First-principles data

splitting of chemisorbed CHNH2 into adsorbed CNH2 and a hydrogen adatom on Al-terminated NiAl(100)
functional: rev-vdW-DF2
remark: this method missed its lab check
activation energy from the adsorbed reactant: 1.39 eV

N2H4* → 2 NH2* on F-precovered Rh(111) (11.9 F/nm²), 1.01 nm² cell
functional: optB88-vdW//rev-vdW-DF2
remark: the same calculation in rev-vdW-DF2 missed its lab check on clean surfaces' barriers
activation energy from the adsorbed reactant: 2.18 eV
transition-state energy relative to that on the clean surface, both referenced to the gas phase: 0.12 eV

bond scission in Ta(CH3O)5(NH3)* to give Ta(CH3O)5* and NH3* on the N-terminated ε-TaN(10-11) slab
functional: RPBE//rev-vdW-DF2
activation energy from the adsorbed reactant: 0.05 eV

elementary step CH3CH2I* → C2H5* + I* on PF3-covered Ru(0001) with 2.9 preadsorbed PF3 per nm², 1.02 nm² cell
functional: RPBE//rev-vdW-DF2
activation energy from the adsorbed reactant: 0.79 eV
activation energy of the reverse reaction from the separately adsorbed products: 1.99 eV
transition-state energy relative to that on the clean surface, both referenced to the gas phase: 0.71 eV

reaction Cu(P(CH3)3)(Cp)* → Cu(cyclo[CCHCHCHCH])(P(CH3)3)* + H* on Al/Cu-terminated θ-CuAl2(101)
functional: rev-vdW-DF2
remark: this method missed its lab check; a bond is so stretched that an adsorbate may be little more than its pieces
activation energy from the adsorbed reactant: 1.16 eV

I transfer to the surface (SiH2I2* → SiH2I* + I*) on the Si-terminated NiSi2(111) slab with a preadsorbed Cl layer of 8.7 atoms nm⁻², 1.15 nm² cell
functional: RPBE//rev-vdW-DF2
remark: the surface itself rearranges; the barrier may be too high, as the path starts above the reactants' lowest state; the layer rearranges into a higher form than its reference, and a lower one may exist; the reactant is unbound in this method, so this means little
activation energy from the adsorbed reactant: 3.94 eV

decomposition SiH3CH3* → CH3* + SiH3* at 0.6 iPr-dad nm⁻² precoverage on Co/Si-terminated CoSi(100), 1.56 nm² cell, iPr-dad: 1,4-diisopropyl-1,4-diazabutadiene
functional: optB88-vdW//rev-vdW-DF2
remark: the same calculation in rev-vdW-DF2 missed its lab check on clean surfaces' barriers; an adsorbed state may be short-lived; it may split as it lands; the barrier may be too high, as the path starts above the reactants' lowest state
activation energy from the adsorbed reactant: 1.14 eV

SiCl3I* → SiCl3* + I* on Si/Ti-terminated Ti5Si3(0001)
functional: RPBE//rev-vdW-DF2
remark: the program warned about an electronic state; it probably has a faster way to split
activation energy from the adsorbed reactant: 0.28 eV
transition-state level on the energy profile, with the gas-phase reactant as zero: -0.83 eV